First-principles data

According to r²SCAN, copper at the magnesium position (CuMg) in ordered CaMg0.5Zn1.5 (P63/mmc) (substituted fraction x = 1/6) has a lattice constant a of 5.680 Å, a unit-cell edge length c of 9.057 Å, a mean distance between the dopant and its 6 nearest neighbours of 2.699 Å and an atomic volume change ΔΩ/Ω_0 of -2.103 %. At the r²SCAN level, zirconium at the yttrium position (ZrY) (16-fold site) in Y3Cu7Zn2 (C2/m) (substituted fraction x = 1/9) shows a lattice constant a of 8.947 Å, a b of 5.165 Å, a unit-cell edge length c of 8.740 Å, a mean distance between the dopant and its 16 nearest neighbours of 3.040 Å and an atomic volume change ΔΩ/Ω_0 of -0.985 %. At the r²SCAN level, La3Ir3Ga2 (Cmcm) shows a lattice constant a of 4.153 Å, a b of 11.99 Å, a unit-cell edge length c of 14.32 Å, a ρ_calc of 10.56 g/cc, an average nearest-neighbor distance of 2.727 Å and a minimum atomic pair distance r_min of 2.554 Å. At the r²SCAN level, magnesium at the vanadium position (Mg_V) in karelianite (V2O3) (Mg doping level: 6.25%) shows a lattice constant a of 4.971 Å, a unit-cell edge length c of 13.97 Å, a mean distance between the dopant and its 6 nearest neighbours of 2.086 Å and an atomic volume change ΔΩ/Ω_0 of -0.402 %.